Simulation summary

Li3VO4 in No. 31, neutral Li-on-vanadium antisite defect, supercell size: 32 atoms / PBE / mean outward shift of the defect site's first shell of neighbours: -0.293 Å / largest shift of a host atom: 1.586 Å
Ga2AlN3 in No. 156, neutral Ga vacancy (site 2 of 4), pure-element reservoirs, 48-atom supercell / PBEsol / defect formation energy: 7.50 eV
InAlPAs(11-20) in No. 160, 4.1 Å slab / HSE06 / calculated band gap: 2.55 eV
Ti2N2O(0 1 0) in No. 36, 12.0 Å slab / PBEsol / electron affinity: 2.64 eV